Compound; System; Method; Remark; Optical relative permittivity parallel to a; bb component of the electronic dielectric tensor; Clamped-ion dielectric constant in the c direction
TiO2 in the rutile structure with Si occupying 1 of the Ti sites in 8 formula units; (101) epi layer, fully strained to MoO2, sp. gr. P1, a, b, c directions of the ideal rutile cell; DFT (LDA); the same calculation in PBEsol on the r2SCAN+rVV10 structure missed its lab check; 5.80; 6.01; 7.73